Calculated properties

Formula  Space group  System  Method  Remark  Result
AgHf2O6Sc  I-42m  -  PBEsol  doubtful  hole effective mass (harmonic mean over directions) 1.536 m_0
ordered In0.5Al1.5O3  Cm  -  RPBE  -  hole effective mass (harmonic mean over directions) 5.629 m_0
HgPbS2  R-3m  -  r2SCAN+rVV10  doubtful  hole effective mass (harmonic mean over directions) 0.334 m_0
Mn3O7Zn  R-3  +1% biaxial strain in the (0001) plane  PBEsol  -  hole effective mass (harmonic mean over directions) 4.726 m_0; max. atomic spin moment ms 2.433 μ_B; E_strained − E_unstrained 2.033 meV atom⁻¹; average in-plane stress (σxx + σyy)/2 (tensile > 0) 3.432 GPa
ordered Mg0.375Cd0.625Te  Pm  -  PBE  -  hole effective mass (harmonic mean over directions) 0.246 m_0; relative energy vs. the Amm2 ordering with 54% heteroatomic pairs -0.174 meV atom⁻¹
LuScTa2Se8  Cm  -3% biaxial strain in the (010) plane  PBE  -  hole effective mass (harmonic mean over directions) 0.414 m_0; E_strained − E_unstrained 12.57 meV atom⁻¹; average in-plane stress (σxx + σyy)/2 (tensile > 0) -2.499 GPa
PtS4Zr  P2/m  -2% uniaxial strain along [010]  PBE+D3(BJ)  doubtful  hole effective mass (harmonic mean over directions) 0.557 m_0
ordered Sc0.5Al0.5N  Cm  +1.5% uniaxial strain along [001]  LAK  doubtful  hole effective mass (harmonic mean over directions) 2.208 m_0